First-principles data

## AuPt6Mg5 [No. 71]
r2SCAN results
average Bader volume of Mg: 5.1 Å3
average Bader volume of Pt: 23.8 Å3
average Bader volume of Au: 19.0 Å3

## AlNi6Ta [No. 194]
r2SCAN results
average Bader volume of Ta: 12.4 Å3
average Bader volume of Ni: 12.3 Å3
average Bader volume of Al: 5.2 Å3

## CdSrRbBr5 [No. 15]
r2SCAN+rVV10 results
average Bader volume of Rb: 30.4 Å3
average Bader volume of Sr: 19.6 Å3
average Bader volume of Cd: 21.5 Å3
average Bader volume of Br: 44.8 Å3

## AgLiH2F8 [No. 2]
r2SCAN+rVV10 results
average Bader volume of Li: 3.0 Å3
average Bader volume of Ag: 9.7 Å3
average Bader volume of H: 1.3 Å3
average Bader volume of F: 14.5 Å3

## Sc3AgC [Imma]
r2SCAN results
average Bader volume of Sc: 12.0 Å3
average Bader volume of Ag: 36.7 Å3
average Bader volume of C: 18.6 Å3

## AgRuLa2 [No. 123]
r2SCAN results
average Bader volume of La: 22.7 Å3
average Bader volume of Ru: 25.8 Å3
average Bader volume of Ag: 28.6 Å3

## FrS3 [No. 2]
r2SCAN+rVV10 results
average Bader volume of Fr: 41.3 Å3
average Bader volume of S: 28.1 Å3

## PdIr2Zr [No. 123]
r2SCAN results
average Bader volume of Zr: 11.3 Å3
average Bader volume of Ir: 17.9 Å3
average Bader volume of Pd: 15.2 Å3

## Bi5Sr8Sb [No. 82]
r2SCAN+rVV10 results
average Bader volume of Sr: 22.0 Å3
average Bader volume of Bi: 56.2 Å3
average Bader volume of Sb: 54.8 Å3

## CrZnN2 [No. 122]
r2SCAN results
average Bader volume of Zn: 10.5 Å3
average Bader volume of Cr: 8.5 Å3
average Bader volume of N: 12.9 Å3

## C11H13NO [P21]
r2SCAN+rVV10 results
average Bader volume of C: 9.9 Å3
average Bader volume of H: 6.0 Å3
average Bader volume of O: 16.8 Å3
average Bader volume of N: 16.1 Å3

## Cs2KAmCl6 [Fm-3m]
r2SCAN+rVV10 results
average Bader volume of Cs: 43.5 Å3
average Bader volume of K: 18.7 Å3
average Bader volume of Am: 19.1 Å3
average Bader volume of Cl: 37.2 Å3